DFT results

Calculations on an O atom (bonded to 2 In, 1 Ga and 1 Zn at 1.89 to 2.24 Å) in non-crystalline InGaZnO₄ formed by cooling at 270 kelvin per picosecond (melt-quench model no. 8, without defects) with HSE06 on r2SCAN geometries (remark: such values missed their lab check; a learned potential made the glass) yield a quadrupole coupling C_Q of ¹⁷O of -3.26 MHz.